C6GeSi3 (space group Cm, #8), biaxially strained by -0.75% in the (100) plane
functional: GGA-PBEsol
E_strain: 1.736 meV/atom
mean biaxial stress (tension positive): -3.740 GPa

O2Ti (space group Pna2_1, #33), uniaxial strain ∥ [010]: +2%
functional: PET-OMAD-S (machine-learned potential)
E_strain: 1.066 meV/atom
axial stress under uniaxial loading (tensile positive): 0.718 GPa

MgO6V2 (space group C2/m, #12), biaxially strained by -0.8% in the (001) plane
functional: GGA-PBEsol
remark: doubtful: this method may have relaxed the cell to another structure than the given one
E_strain: 0.252 meV/atom
mean biaxial stress (tension positive): -0.379 GPa

2H-Se2W, [11-20], [0001] shear strain component = +1.5%
functional: r2SCAN+D3(BJ)
E_strain: 0.246 meV/atom
shear stress: 0.255 GPa

C5Si4Ti (space group I-4, #82), biaxially strained by +3.6% in the (001) plane
functional: GFN1-xTB (tight binding)
E_strain: 23.60 meV/atom
mean biaxial stress (tension positive): 9.138 GPa

In2N4ScY (space group P4mm, #99), uniaxial strain ∥ [001]: -1%
functional: PET-OMAD-S (machine-learned potential)
E_strain: 0.977 meV/atom
axial stress under uniaxial loading (tensile positive): -2.405 GPa

Br2CdFTl (space group P2_1/m, #11), biaxially strained by -1% in the (001) plane
functional: rVV10
E_strain: 0.729 meV/atom
mean biaxial stress (tension positive): -0.418 GPa

Li2MgCdBiSb (space group Pmm2), +1.8% shear strain between [001] and [100]
functional: r²SCAN
E_strain: 0.739 meV/atom
shear stress: 0.516 GPa

BaF6Sn (space group Fm-3m, #225), biaxially strained by -1.6% in the (001) plane
functional: PBEsol+D3
E_strain: 5.174 meV/atom
mean biaxial stress (tension positive): -2.350 GPa

Mg3BN3 (space group P4/mmm), +1.6% biaxial strain in the (001) plane
functional: r²SCAN
E_strain: 4.517 meV/atom
mean biaxial stress (tension positive): 4.356 GPa

Al2CO (space group R-3m, #166), +3% biaxial strain in (11-20), no Poisson relaxation
functional: MACE-MPA-0 (machine-learned potential)
E_strain: 21.89 meV/atom
mean biaxial stress (tension positive): 10.31 GPa

Cs3F4Tl (space group R3m, #160), +2% biaxial strain in (0001), no Poisson relaxation
functional: GGA-PBEsol
E_strain: 3.008 meV/atom
mean biaxial stress (tension positive): 0.889 GPa

AlInLi2S3Se (space group P1, #1), biaxially strained by -0.8% in the (001) plane
functional: PET-MAD-S 1.6 (machine-learned potential)
E_strain: 0.400 meV/atom
mean biaxial stress (tension positive): -0.366 GPa

t-O2Zr, uniaxially strained by +3% along [100], zero transverse strain
functional: rigid-ion Morse (force field)
remark: doubtful
E_strain: 14.49 meV/atom
axial stress under uniaxial loading (tensile positive): 13.51 GPa

AlGa2P3 (space group I-4m2, #119), +1.5% biaxial strain in (001), no Poisson relaxation
functional: PET-OMat-S (machine-learned potential)
E_strain: 5.023 meV/atom
mean biaxial stress (tension positive): 2.495 GPa

CsIrTe2 (space group R-3m, #166), uniaxial strain ∥ [0001]: +0.75%
functional: r²SCAN
E_strain: 0.273 meV/atom
axial stress under uniaxial loading (tensile positive): 0.376 GPa

KTlS3 (space group Cmc21), +3.38% shear strain between [001] and [010]
functional: r²SCAN
E_strain: 0.816 meV/atom
shear stress: 0.286 GPa

Al2In3N2P3 (space group R3m, #160), uniaxial strain ∥ [1-100]: +2.4%
functional: PET-OMAD-S (machine-learned potential)
E_strain: 3.660 meV/atom
axial stress under uniaxial loading (tensile positive): 2.583 GPa

Sn5SSe3Te (space group R3m), -0.75% uniaxial strain along [0001]
functional: HSE
E_strain: 0.189 meV/atom
axial stress under uniaxial loading (tensile positive): -0.156 GPa

Pb3Se2Sn2Te3 (space group R3m, #160), uniaxially strained by -2.4% along [1-100], zero transverse strain
functional: GGA-PBEsol
E_strain: 4.999 meV/atom
axial stress under uniaxial loading (tensile positive): -2.245 GPa

O5Ta2 (space group Cmmm, #65), biaxially strained by +2.4% in the (010) plane
functional: r²SCAN
E_strain: 25.37 meV/atom
mean biaxial stress (tension positive): 11.81 GPa

As4BeGe2Zn (space group I-4, #82), [100], [001] shear strain component = +4.5%
functional: GGA-PBEsol
E_strain: 7.720 meV/atom
shear stress: 2.627 GPa

NbP2 (space group C2/m), +2.4% uniaxial strain along [010]
functional: HSE
E_strain: 7.642 meV/atom
axial stress under uniaxial loading (tensile positive): 5.922 GPa

orthorhombic Cu2S4SiZn, biaxially strained by +0.75% in the (001) plane
functional: PET-MAD-S 1.6 (machine-learned potential)
E_strain: 1.002 meV/atom
mean biaxial stress (tension positive): 1.184 GPa

C2HfSi (space group P3m1, #156), uniaxial strain ∥ [0001]: +1%
functional: r²SCAN
E_strain: 0.737 meV/atom
axial stress under uniaxial loading (tensile positive): 1.867 GPa

STa6Te3 (space group Amm2, #38), uniaxially strained by -3% along [010], zero transverse strain
functional: HSE06+D3(BJ)
remark: doubtful
E_strain: 17.34 meV/atom

β-N4Si3 (space group P6_3/m, #176), [0001], [1-100] shear strain component = +2.25%
functional: DFT-LDA
E_strain: 1.587 meV/atom
shear stress: 2.188 GPa

RhPt2Zn (space group Cmmm), -4.5% biaxial strain in the (001) plane
functional: PET-OMat-S (machine-learned potential)
E_strain: 71.40 meV/atom
mean biaxial stress (tension positive): -16.80 GPa

Si3Ge2Sn (space group I-4m2), -3.6% uniaxial strain along [001], other dimensions held
functional: vdW-DF3-opt2
E_strain: 11.44 meV/atom
axial stress under uniaxial loading (tensile positive): -4.310 GPa

BBe2F2FrO3 (space group R32, #155), biaxially strained by +2% in the (0001) plane
functional: BEEF-vdW
E_strain: 6.836 meV/atom
mean biaxial stress (tension positive): 3.797 GPa

F6HgRbSc (space group P312, #149), uniaxial strain ∥ [11-20]: -1.2%
functional: PET-OMat-S+D3(BJ) (machine-learned potential)
E_strain: 0.214 meV/atom
axial stress under uniaxial loading (tensile positive): -0.276 GPa

AgF6Te (space group Fm-3m, #225), biaxially strained by +0.8% in the (111) plane
functional: PET-MAD-S 1.6 (machine-learned potential)
E_strain: 0.044 meV/atom
mean biaxial stress (tension positive): 0.061 GPa